First-principles data

1. the aqueous conversion of [Bi(C6H4O2)(OH)(H2O)2] (roughly square pyramidal, singlet, ligand bound by 2 phenolic O) to [Bi(C6H4O2)(OH)(H2O)] (seesaw, singlet, ligand bound by 2 phenolic O), balanced by liquid water; ligand, in any protonation state: catecholate: LC-ωPBE-D3(BJ)/SMD//B3LYP-D4 with no outer waters (remark: not checked against measurements) ΔG°(25 °C) -9.0 kJ mol⁻¹
2. Al silicate Al-O scission by H2O2(aq) (cluster model Al(OH)2(H2O)-OSi(OH)3, no O-O scission), with 3 extra explicit water molecules and 1 M etchant, route where the new group first attaches to the metal: B3LYP-D4/C-PCM (remark: this method missed its lab check; the metal has fewer neighbors than in many solids, so may react far more easily than its film; the metal may hold too few waters; ωB97M-V's barriers on metals are below measured ones; forms with a further bridge, which can be much lower, were left out) Gibbs free energy rise ΔG (25 °C, between the two barrier-defining points of ωB97M-V) 59.2 kJ mol⁻¹
3. β-Si3N4(0001) with 6.0 NH2 and 6.0 NH per nm², etch step (*N)2(*NH)Si(NH2) + HF(g) + HF(g) → (*N)(*NH)SiF(NH2) + *NH + HF(g) (HF breaking the Si-N back bond (to *N), with a second HF as the proton's relay), 1.50 nm² cell: r2SCAN+rVV10 (remark: a proton is already shared or passed in the adsorbed state) ZPE correction to the co-adsorption energy of the two molecules in the pre-reaction state 0.17 eV
4. α-quartz SiO2(0001) + 4.9 HF nm⁻² (added to the bare, siloxane-closed surface), recoil ejection of SiF2 from the surface, E_recoil = 17.77 eV applied to SiF2 as a whole along the outward surface normal, 2 Si-O surface bonds, Si 1.34 Å below the topmost atom, 1.44 nm² cell, 0 K, single trajectory, desorbing fragment = kicked atoms and any ligands dragged along, minus those lost: r2SCAN molecular dynamics (remark: may be off, as the trajectory didn't conserve energy well) kinetic energy of the leaving fragment in the normal direction, t = 7.51 fs 15.09 eV, kinetic energy of the leaving fragment in the normal direction, t = 16.42 fs 10.15 eV, kinetic energy of the leaving fragment in the normal direction, t = 25.98 fs 5.81 eV, kinetic energy of the leaving fragment in the normal direction, t = 42.45 fs 1.60 eV, kinetic energy of the leaving fragment in the normal direction, t = 78.45 fs 0.32 eV, kinetic energy of the leaving fragment in the normal direction, t = 153.45 fs 0.16 eV
5. MgZn3Se4 (P-43m), Cr_Zn defect, alloy with an ordered atomic arrangement: r2SCAN with HSE06 band edges (remark: less sure for a partly filled d or f shell; a charge may not be stable; the host's gap may be too narrow; this method missed its lab check) transition level ε(+2/+1) measured from the VBM 0.10 eV, transition level ε(+2/+1) measured down from the CBM 2.53 eV
6. fluorinated (111) face of bixbyite-structured In2O3 carrying 3.4 bridging fluorine atoms per square nanometer, surface In atom (bonded to 4 O, and to F of the adsorbate; 1.2 Å below the adsorbate-free surface's top heavy atom) beside reacted MoF6 (split into F5MoO (with O from the slab, on In) and F (on In)), at a coverage of 0.56/nm²: r2SCAN+rVV10 (remark: other products may be lower) d_min(In–O) 2.09 Å, largest bond length d(In–O) 2.23 Å, In–F(ads) bond length 2.17 Å
7. Ni at the Ru(0001)/TiN(111) coincidence interface with N-terminated TiN, one impurity atom per 1.01 nm², near-coincidence match of 16:13 surface cells, in-plane rotation 13.9°, misfit accommodated by straining TiN 0.3% and 0.3%: RPBE (remark: not checked against measurements; an idealized interface, with no sites tried inside the TiN) segregation energy at the most stable site, relative to a substitutional site in bulk Ru (negative = favorable segregation) -0.47 eV
8. Si substituting for Al at the coincidence interface of IrAl(110) with O-terminated α-quartz SiO2(0001), substituting on the most open Al site, one solute atom per 1.27 nm², matched at 10:6 surface cells, rotated by 0°, SiO2 strained by 1.4% and -0.6%: DFT-r2SCAN (remark: not checked against measurements; an idealized interface, with no sites tried inside the SiO2; the partner has distorted; the host has moments that may be an artifact) segregation energy from substitutional solution in the IrAl bulk (negative when the solute is bound) -1.39 eV
9. hexagonal boron nitride, Al_B defect, at the measured lattice, charge -1, spin 1/2, about Cs symmetry, nucleus: N with 3 B at 1.43 to 1.49 Å, 1.49 Å from the atom with the most spin, mean of 2 alike: PBEsol on HSE06 geometries (remark: this charge is never the stable one) ¹⁴N Fermi contact hyperfine constant 8.60 MHz, nitrogen-14 anisotropic hyperfine parameter (A∥ − a)/2 2.00 MHz, C_Q(¹⁴N) -0.48 MHz, spin-up minus spin-down electron count in the atom's Voronoi cell 0.044 electrons
10. InAl3P4 (P-43m), H_P defect, alloy with an ordered atomic arrangement: DFT-r2SCAN shortest H–Al bond length, q = -2 1.61 Å, Δr(H) from the lattice site, q = -2 1.10 Å
11. gaseous Si(NCO)3, name: tris(isocyanato)silicon: binary-encounter-Bethe (BEB) theory on G0W0 levels//ωB97X-D3(BJ) (remark: not checked against measurements) total ionization cross section at an incident electron energy of 10 eV 0.0751 Å², total ionization cross section at an incident electron energy of 12 eV 0.275 Å², total ionization cross section at an incident electron energy of 15 eV 1.45 Å², total ionization cross section at an incident electron energy of 20 eV 4.19 Å², total ionization cross section at an incident electron energy of 30 eV 9.21 Å², total ionization cross section at an incident electron energy of 50 eV 14.1 Å²
12. a-InGaZnO4 at a surface coverage of 6.9 OH/nm², reaction O-H* + Si2H6 → O-SiH3* + SiH4 (first ligand exchange), 1.16 nm² supercell: transition-state theory on rev-vdW-DF2//r2SCAN+rVV10 (remark: r2SCAN+rVV10 missed its lab check on barriers; one patch of a glass that a learned potential made) log10 k for the surface reaction of the adsorbed reactant (k in s⁻¹, 300 °C) 3.0, log10 k for the surface reaction of the adsorbed reactant (k in s⁻¹, 400 °C) 4.3
13. MoC (P-6m2), W on Mo's site, rich limits set by the pure elements or spontaneous vacancies, ignoring other compounds: PBEsol on r2SCAN geometries (remark: not checked against measurements) W impurity formation energy in the Mo-rich limit, referenced to bulk W -0.04 eV, W impurity formation energy in the C-rich limit, referenced to bulk W -0.49 eV
14. molecular O2 at an interstitial site in a-In-Zn-O (In:Zn atomic ratio 1:3), at a site beside a void where it rests at charge 0 as a triplet O2 molecule, with O bonded to Zn at 2.45 Å, In at 2.46 Å, and O bonded to Zn at 2.34 Å, Fermi level at the conduction band minimum, against O2 gas: DFT-r2SCAN (remark: a learned potential made the glass; not checked against measurements, and a related check on crystals missed; without dispersion; one site in one model) defect formation energy E^f[X^q] for q = -1 0.30 eV
15. interstitial-type O defect near the boundary of non-crystalline HfO2 on non-crystalline Al2O3, 1.7 Å past interface 1 into the amorphous Al2O3, for q = +2 bound to 2 Al + 1 Hf, for q = -2 bound to 3 Al, E_F at the a-HfO2 valence-band edge, reference O2 molecules: DFT-r2SCAN (remark: one site in one model; the defect moves or rebonds away from this site; not checked against measurements) E^f (q = +2) 0.22 eV
16. ferroelectric lithium niobate, K_Nb defect: DFT-HSE06 maximum stable charge state 4 e, lowest stable charge state -4 e